1. ZnGaAlS4 (I-4): HISS theoretical E_g (direct) 4.655 eV
2. ferroelectric LiNbO3 (R3c), +1% biaxial strain in the (11-20) plane, other dimensions held: DD-r2SCANH theoretical E_g (direct) 5.849 eV; vs lab value: unstrained LiNbO3 (R3c): smallest direct gap 4.0 eV (single crystal, 298 K, direct transition)